Crystal; Symmetry; Functional; Result
BiSbSe2Te; Cm; rVV10; "ω_max(Γ) of the simulation cell 167.0 1/cm; formation energy referenced to the R3m phases of Sb2Se2Te and Bi2Se2Te 1.428 meV/atom"
HfGe; Fm-3m; r²SCAN; "ω_max(Γ) of the simulation cell 221.7 1/cm; ν_H 0.302; polycrystalline P-wave velocity 4.353 km s⁻¹; v_t (polycrystal) 2.318 km s⁻¹; Debye characteristic temperature from elastic data 285.2 K"